Calculations on YbPdSn₂ (space group Cmcm) with DFT-r2SCAN yield a spin polarization P of the electric current (P < 0 for minority spin) of 0.00 %, a minimum plasma frequency over all directions of 3.82 eV, a largest principal plasma frequency of 3.91 eV, a ρλ product of 17.9 10⁻¹⁶ Ω m², a ρλ along the best axis of 17.7 10⁻¹⁶ Ω m² and a resistivity scaling figure of merit ρ0 × λ (worst axis) of 18.2 10⁻¹⁶ Ω m².

Calculations on AgTe₃ (space group Im3̄m) with r2SCAN+rVV10 yield a spin polarization P of the electric current (P < 0 for minority spin) of 0.00 %, a vF (rms) of 8.93 10⁵ m/s, a minimum plasma frequency over all directions of 6.58 eV, a ρλ product of 12.1 10⁻¹⁶ Ω m², a ρλ along the best axis of 12.1 10⁻¹⁶ Ω m² and a resistivity scaling figure of merit ρ0 × λ (worst axis) of 12.1 10⁻¹⁶ Ω m².

With DFT-r2SCAN, we obtain for NaSrCl₄ (space group I4₁/amd) a spin polarization P of the electric current (P < 0 for minority spin) of 0.00 %, a minimum plasma frequency over all directions of 0.07 eV, a largest principal plasma frequency of 3.21 eV, a ρλ product of 80.1 10⁻¹⁶ Ω m², a ρλ along the best axis of 26.8 10⁻¹⁶ Ω m² and a vF (rms) of 4.79 10⁵ m/s.

With DFT-r2SCAN, we obtain for Ta₃S₂ (space group Aem2) a spin polarization P of the electric current (P < 0 for minority spin) of 0.00 %, a minimum plasma frequency over all directions of 0.24 eV, a largest principal plasma frequency of 0.72 eV, a ρλ product of 289.2 10⁻¹⁶ Ω m², a ρλ along the best axis of 201.2 10⁻¹⁶ Ω m² and a vF (rms) of 1.82 10⁵ m/s.

With DFT-r2SCAN, we obtain for K₂NiZn₆ (space group P321) a spin polarization P of the electric current (P < 0 for minority spin) of 0.00 %, a largest principal plasma frequency of 4.83 eV, a ρλ product of 21.2 10⁻¹⁶ Ω m², a ρλ along the best axis of 14.5 10⁻¹⁶ Ω m² and a vF (rms) of 6.20 10⁵ m/s.

With DFT-r2SCAN, we obtain for BaGaSi₅ (space group Pnma) a spin polarization P of the electric current (P < 0 for minority spin) of 0.00 %, a minimum plasma frequency over all directions of 0.90 eV, a largest principal plasma frequency of 5.80 eV, a ρλ product of 37.9 10⁻¹⁶ Ω m², a ρλ along the best axis of 14.1 10⁻¹⁶ Ω m² and a resistivity scaling figure of merit ρ0 × λ (worst axis) of 362.2 10⁻¹⁶ Ω m².

Calculations on CdI2-type rhodium ditelluride with DFT-r2SCAN yield a spin polarization P of the electric current (P < 0 for minority spin) of 0.00 %, a minimum plasma frequency over all directions of 4.38 eV, a largest principal plasma frequency of 5.80 eV, a ρλ product of 12.7 10⁻¹⁶ Ω m², a ρλ along the best axis of 10.9 10⁻¹⁶ Ω m² and a resistivity scaling figure of merit ρ0 × λ (worst axis) of 18.7 10⁻¹⁶ Ω m².

With DFT-r2SCAN, we obtain for GaAl₄ (space group P3̄m1) a spin polarization P of the electric current (P < 0 for minority spin) of 0.00 %, a minimum plasma frequency over all directions of 9.62 eV, a largest principal plasma frequency of 10.08 eV, a ρλ product of 6.9 10⁻¹⁶ Ω m², a ρλ along the best axis of 6.6 10⁻¹⁶ Ω m² and a resistivity scaling figure of merit ρ0 × λ (worst axis) of 7.6 10⁻¹⁶ Ω m².

Calculations on La₅Ir₃ (space group P4/ncc) with DFT-r2SCAN yield a spin polarization P of the electric current (P < 0 for minority spin) of 0.00 %, a minimum plasma frequency over all directions of 1.53 eV, a largest principal plasma frequency of 2.10 eV, a ρλ product of 35.0 10⁻¹⁶ Ω m², a ρλ along the best axis of 25.5 10⁻¹⁶ Ω m² and a resistivity scaling figure of merit ρ0 × λ (worst axis) of 43.1 10⁻¹⁶ Ω m².

Calculations on YBi₂Se₄ (space group R3̄m) with r2SCAN+D4 yield a spin polarization P of the electric current (P < 0 for minority spin) of 0.00 %, a vF (rms) of 3.55 10⁵ m/s, a ħω_p,a of 2.77 eV, a plasma energy along the b direction of 2.77 eV, an ωp,c of 1.29 eV and a minimum plasma frequency over all directions of 1.29 eV.

With DFT-r2SCAN, we obtain for Y2MgAg6 (space group I4/mmm) a spin polarization P of the electric current (P < 0 for minority spin) of 0.00 %, a minimum plasma frequency over all directions of 4.13 eV, a largest principal plasma frequency of 5.03 eV, a ρλ product of 16.5 10⁻¹⁶ Ω m², a ρλ along the best axis of 15.5 10⁻¹⁶ Ω m² and a resistivity scaling figure of merit ρ0 × λ (worst axis) of 18.7 10⁻¹⁶ Ω m².

With DFT-r2SCAN, we obtain for Cu₃Sn (space group I4/mmm) a spin polarization P of the electric current (P < 0 for minority spin) of 0.00 %, a minimum plasma frequency over all directions of 7.46 eV, a largest principal plasma frequency of 7.70 eV, a ρλ product of 9.9 10⁻¹⁶ Ω m², a ρλ along the best axis of 9.7 10⁻¹⁶ Ω m² and a resistivity scaling figure of merit ρ0 × λ (worst axis) of 10.2 10⁻¹⁶ Ω m².